First-principles data

Crystal, Space group, System, Theory, Remark, Result, experiment
Ge2AsPSe2, P-1, -, r2SCAN+D3(BJ), -, atomic volume 24 Å³ per atom, -
C15 MgZn2, Fd-3m, -, optB86b-vdW, -, formation energy per atom -0.1 eV per atom, "MgZn2 (MgZn2 type (C14), P63/mmc): formation enthalpy -32.7 kJ/mol (298 K)"
MnCoAl, P4/nmm, -, HSE12, doubtful: it relaxed to a cell whose proportions differ from the given one's by over 8%; without LO-TO splitting, ω_max(Γ) 297 cm-1, -
HfPd3, Pm-3m, -, DFT (LDA), without LO-TO splitting, ω_max(Γ) 212 cm-1, -
MgHg2Se3, Cm, -, DFT-PBEsol, -, frequency of the highest optical mode at Γ in the computed cell 278.8 cm-1, -
Cs2KRbAu2P2, Pm, -, r2SCAN+D3(BJ)-ATM, doubtful, low-frequency dielectric constant 12, -
Ag3VS3Se, R3m, -, MACE-MPA-0 (machine-learned potential), -, G_Hill 4.80 GPa; VRH Young's modulus 12.97 GPa; elastic constant C11 29.24 GPa; elastic constant C12 17.03 GPa; elastic constant C13 13.45 GPa; elastic constant C33 11.98 GPa, -
CaPtSiGe2, I4mm, +1.2% biaxial strain in the (110) plane, DFT (r2SCAN), -, unit-cell edge length a 4.375 Å; c 10.03 Å; D_calc 7.066 g/cm³; ⟨dNN⟩ 2.583 Å; minimum distance from Pt to its nearest neighbors 2.335 Å; longest center-to-vertex distance in the Pt coordination polyhedron 2.516 Å, -
Cu2TeI6, R-3, -, r2SCAN+rVV10+SOC, -, theoretical band-gap energy 0.9 eV, -
Na2Li2ZrO4, C2/m, -, SG4, -, ⟨ε∞⟩ 3.307; static refractive index n(0) averaged over directions 1.818, -
Pt2CuAl, P4/mmm, -, optB88-vdW, -, atomic volume 14 Å³ per atom, -
RbAgNa2SeS, Imm2, -, hybrid DFT (HSE06), -, lowest zone-centre optic mode frequency (negative when imaginary) -68.36 cm-1, -
Ba3AlO4F, I4/mcm, -, r2SCAN+D3(BJ)-ATM, -, formation energy per atom -3.3 eV per atom, -
Co2WSi3, P-4m2, -, hybrid DFT (HSE06), -, elastic constant C13 149.4 GPa; elastic constant C33 389.3 GPa; elastic constant C44 102.8 GPa; polycrystalline Poisson's ratio ν (Hill average) 0.280; polycrystalline P-wave velocity 6.855 km/s; vt (polycrystal) 3.791 km/s, -
RhAl3S6, R-3, -, r2SCAN+D3(BJ), -, atomic volume 17 Å³ per atom, -
Mn3FeNi2, P4/mmm, under biaxial strain of +1.5% in the (110) plane, DFT (r2SCAN), -, lowest zone-centre optic mode frequency (negative when imaginary) 142.8 cm-1, -
WRu2Cu, P4/mmm, -, DFT (LDA), -, density of states within about 0.2 eV of the Fermi energy 1.153 states/eV per atom; avg. Fermi velocity vF 3.886 10⁵ m/s, -
Mo3Al, Cmcm, -, OFR2, -, density of states within about 0.2 eV of the Fermi energy 0.917 states/eV per atom, -
Ti3Mo3Ge2Si, P-62m, -, DFT (r2SCAN), -, density of states within about 0.2 eV of the Fermi energy 0.761 states/eV per atom, -
CsCuS, Cmcm, -, hybrid DFT (HSE06), -, theoretical band-gap energy 2.7 eV, -
In2S2Te, Immm, -, optB88-vdW, without LO-TO splitting, ω_max(Γ) 270 cm-1, -
Zr3Ta6BC2, C2/m, -, vdW-DF-cx, -, density of states within about 0.4 eV of the Fermi energy 0.590 states/eV per atom, -
CsRb4Cl5, Immm, -, TASK, doubtful, harmonic average of the effective mass of holes over crystal directions 1.962 mₑ, -
AuZnIn, F-43m, -, DFT (r2SCAN), -, "density of states within about 0.2 eV of the Fermi energy 0.330 states/eV per atom; avg. Fermi velocity vF 12.98 10⁵ m/s; Drude ħω_p (rms average over x, y and z) 8.573 eV; bulk resistivity × MFP, directional mean 9.134 10⁻¹⁶ Ω m²", -